amorphous GaZnO_x (Ga/Zn = 1/5), O atom (bonded to 4 Zn; 3.57 Å from the defect) (the higher in coupling of 2 such) at an O vacancy (charge 0; the missing O was bonded to 4 Zn; nearest metals Zn at 1.5 Å, Zn at 1.7 Å, Zn at 2.0 Å, Zn at 2.1 Å and Zn at 2.8 Å)
functional: DFT-r2SCAN
remark: such values missed their lab check; a learned potential made the glass
¹⁷O quadrupole coupling constant (C_Q): 0.81 MHz
quadrupolar asymmetry parameter ηQ: 0.69

gaseous Ga(O)Me, name: methyloxogallium
functional: ωB97M-V//ωB97X-D3(BJ)
E(cation, optimized) − E(cation, neutral geometry): -0.24 eV

a-Al₂O₃/a-InGa₃Zn₂O₈ interface with a nearby oxygen vacancy, 3-coordinated site (all Al) in a-Al₂O₃, 3.0 Å away from interface 1, EF at the top of the a-InGa₃Zn₂O₈ valence band, μ set by molecular O₂
functional: DFT-r2SCAN
remark: one site in one model; a nearby site is lower; a lower state of another sort isn't counted; a lower structure may be missing; not checked against measurements
formation energy (q = +2): 2.00 eV

amorphous HfO₂ surface bearing 6.7 OH groups per nm², reaction O-H* + HfCp(NMe2)3 → O-Hf(C5H5)(NMe2)2* + HNMe2 (HfCp(NMe2)3 = (cyclopentadienyl)tris(dimethylamido)hafnium), in-plane cell area 1.19 nm², pressure of the gas 10 Pa
functional: transition-state theory on ωB97M-V//r2SCAN+rVV10
remark: r2SCAN+rVV10 missed its lab check on sticking probabilities; a lower path may exist; one patch of a glass that a learned potential made
lg(k_rev/s⁻¹), T = 250 °C: 6.6
log10 of the reaction probability per surface collision at 250 °C: 0.0

non-crystalline In–Ga–Zn oxide with [In]:[Ga]:[Zn] = 1:3:6, Zn atom (neighbours O at 1.86, 1.87 and 1.92 Å; nearest metal Zn at 2.96 Å; 2.77 Å from the defect) at interstitial H (charge +1; as a hydroxyl; nearest metals Zn at 2.4 Å, Ga at 2.5 Å, Zn at 2.6 Å, Zn at 2.8 Å and Zn at 2.9 Å)
functional: DFT-r2SCAN
remark: not checked against measurements; a learned potential made the glass; without the cell's charged background, about 0.2 eV higher per unit of positive charge; with the core hole its sign may differ
initial-state Zn 1s core-level shift (CLS) from the mean Zn binding energy in the defect-free film: 0.61 eV
change in the atom's initial-state Zn 1s binding energy on introducing the defect: 0.36 eV

gas-phase reaction VCl3(NEt2) → VCl3 + NEt2
functional: a collision-limit estimate on r2SCAN-D4//PBE0-D3(BJ)
remark: not checked against measurements
maximum possible log10 k∞ at 200 °C, k∞ in s⁻¹: -11.5
maximum possible log10 k∞ at 300 °C, k∞ in s⁻¹: -6.1
maximum possible log10 k∞ at 400 °C, k∞ in s⁻¹: -2.4

a-Si₃N₄ slab terminated by NH₂ (4.3 nm⁻²) and NH (4.3 nm⁻²), tetrakis(dimethylamido)hafnium adsorbed on a full inhibitor layer of dichlorodimethylsilane (bound by SiMe2Cl2 + H* → SiC2H6Cl* + HCl; 2.6 per nm²), less one molecule per cell,, 1.16 nm² periodic slab model
functional: transition-state theory on r2SCAN+rVV10
remark: not checked against measurements; one patch of a glass that a learned potential made; the slab has a lower form; with estimated vibrations
Arrhenius activation energy of molecular desorption at 250 °C: 0.78 eV
log10 of the attempt frequency for molecular desorption in s⁻¹ at 250 °C: 19.1
log10 of the molecular desorption rate constant in s⁻¹ at 150 °C: 9.8
log10 of the molecular desorption rate constant in s⁻¹ at 250 °C: 11.6
log10 of the molecular desorption rate constant in s⁻¹ at 350 °C: 12.8

interstitial O in amorphous In-Ga oxide (In:Ga = 1:1), at a site where it rests at charge 0 as a peroxide ion, with O bonded to Ga at 1.95 Å, and O bonded to Ga at 1.92 Å, Ga at 1.96 Å
functional: DFT-HSE06
remark: a learned potential made the glass; not checked against measurements, and a related check on crystals missed; a single hole may be bound too weakly; one site in one model
defect correlation energy U_eff: -0.19 eV